DFT-r2SCAN predicts that Ni3Cu in P4/mmm has a total magnetic moment per atom of 0.48 μB per atom. PET-MAD-S 1.6 (machine-learned potential) predicts that Cd₂SrS₃ in Immm has a V/N of 22.6 Å^3/atom. RPA@r2SCAN predicts that HfTiB₄ in P6/mmm has a formation enthalpy of -1.03 eV atom⁻¹. DFT-r2SCAN gives TiGe2C3 in P63mc an electron effective mass m* of 0.62 m0. DFT-PBEsol predicts that Pb₄Zn₂S₃Se₃ in C2/m (on the lattice of Pb4Sn2S3Se3) has a calculated energy band gap of 0.60 eV. DFT-PBEsol gives SrIr2O6 in P-31m a unit cell dimension a of 5.285 Å, a cell parameter along the c axis of 5.106 Å, a ρ of 7.636 g cm⁻³, a mean nearest-neighbor separation of 2.014 Å, a min. Ir–1NN distance of 1.949 Å and a longest Ir–neighbour distance in the first coordination sphere of 1.949 Å. DFT-r2SCAN predicts that PtCo₃Al₄ in P4/mmm has a V/N of 12.1 Å^3/atom. DFT-PBEsol predicts that LuSc₂F₉ in R3̄ (remark: doubtful) has an electron effective mass m* of 5.15 m0.